First-principles data

* AuAg in P6̄m2, no. 187, (112̄0) face, film 5.7 angstroms in thickness: PBE (remark: doubtful: it includes the strain energy of another functional's geometry) surface energy γ 1.00 J/m²
* Ga₃PAs₂ in P6₃mc, no. 186, (101̄0) face, film 3.4 angstroms in thickness: PET-MAD-S 1.6+D3(BJ) (machine-learned potential) surface energy γ 0.64 J/m²